crystal & case & method & remark & energy of the molecule beside the bond before it reacts (relative to the free gas and the empty glass) [eV] \\
\hline
amorphous SiOₓ with x = 1.75 (modelled as Si40O70) & reaction Si-Si + NH3 → Si-NH2 + H-Si of one molecule with one Si-Si bond, at one 2.37 Å bond picked for a low transition state, with the attacked Si bonded to 2 O and 2 Si, and the leaving Si to 3 O and 1 Si at angles of 103°, 112° and 117° to the bond & rev-vdW-DF2 on r2SCAN+rVV10 geometries & not checked against measurements; the glass is a bond-switching model & -0.32 \\
non-crystalline Ta$_{3}$N$_{5}$ & reaction Ta-N + CH3OH → Ta-OCH3 + H-N of one molecule with one Ta-N bond, single 2.11 Å bond chosen for low E$_{TS}$, 6 N around the attacked Ta and 4 Ta around the leaving N, whose other bonds make 95°, 119° and 148° with this one & PBE0-D3(BJ) on r2SCAN+rVV10 geometries & not checked against measurements; a learned potential made the glass; other bonds change too; the search is unsure in glasses with a metal & 0.27 \\